1. L12 Ni3Ge (space group Pm-3m): DFT (LDA) D(E) averaged from about 0.4 eV below to about 0.4 eV above E_F 0.692 states/eV per atom
2. Ca5Pb3 (space group P63/mcm, No. 193): HSE12s D(E) averaged from about 0.4 eV below to about 0.4 eV above E_F 0.531 states/eV per atom
3. CaRhCoP2 (space group I-4m2), neutral Rh-on-Co antisite, 25-atom cell: r2SCAN+rVV10 D(E) averaged from about 0.4 eV below to about 0.4 eV above E_F 0.423 states/eV per atom, spin polarisation near the Fermi level 18.58 %, total spin moment per cell 5.253 μB, maximum local spin moment 1.129 μB
4. CrN6Ti3Zr2 (space group Amm2, No. 38), neutral N-site vacancy (site 5 of 6), 24-atom cell: DFT-HSE06 D(E) averaged from about 0.4 eV below to about 0.4 eV above E_F 0.269 states/eV per atom, spin polarisation near the Fermi level -10.26 %, total spin moment per cell 6.594 μB, maximum local spin moment 3.035 μB
5. Rh5Sn (space group Cmmm), neutral Sn vacancy, 36-atom cell: DFT (LDA) D(E) averaged from about 0.4 eV below to about 0.4 eV above E_F 1.308 states/eV per atom
6. Mg8NiPt2 (space group C2/m, No. 12): DFT-r2SCAN D(E) averaged from about 0.4 eV below to about 0.4 eV above E_F 0.367 states/eV per atom
7. Sb4Sn3 (space group C2/m, No. 12), Bi atom occupying a Sn lattice site (site 1 of 3), 1 in 18: DFT-HSE06 D(E) averaged from about 0.4 eV below to about 0.4 eV above E_F 0.323 states/eV per atom
8. B2MoTaW2 (space group Cmmm, No. 65): DFT-HSE06 D(E) averaged from about 0.4 eV below to about 0.4 eV above E_F 0.321 states/eV per atom
9. LaAuZn2Si (space group C2), Al substituting for Si, 1 in 5: DFT-HSE06 D(E) averaged from about 0.4 eV below to about 0.4 eV above E_F 0.316 states/eV per atom
10. Al3Au8La3 (space group P-1, No. 2): HISS D(E) averaged from about 0.4 eV below to about 0.4 eV above E_F 0.400 states/eV per atom
11. ZrTi2NiSi4 (space group Pm): vdW-DF D(E) averaged from about 0.4 eV below to about 0.4 eV above E_F 0.603 states/eV per atom
12. La2NTe (space group Cccm, No. 66), neutral N-site vacancy, 32-atom cell: DFT-PBEsol D(E) averaged from about 0.4 eV below to about 0.4 eV above E_F 0.645 states/eV per atom
13. MnSn2Zr6 (space group P-62m, No. 189): HISS D(E) averaged from about 0.4 eV below to about 0.4 eV above E_F 0.757 states/eV per atom
14. Fe4HfTa (space group F-43m, No. 216), neutral Ta-site vacancy, 24-atom cell: DFT-r2SCAN D(E) averaged from about 0.4 eV below to about 0.4 eV above E_F 0.615 states/eV per atom, spin polarisation near the Fermi level -4.57 %, maximum local spin moment 2.471 μB
15. BaGe2Sr (space group Pmc21, No. 26), K atom occupying a Ba lattice site, 1 in 8: DFT-PBEsol D(E) averaged from about 0.4 eV below to about 0.4 eV above E_F 0.423 states/eV per atom
16. Ca2Pd3Ga (space group R-3m), Ta substituting for Ca, 12.5% Ta: DFT-HSE06 D(E) averaged from about 0.4 eV below to about 0.4 eV above E_F 0.376 states/eV per atom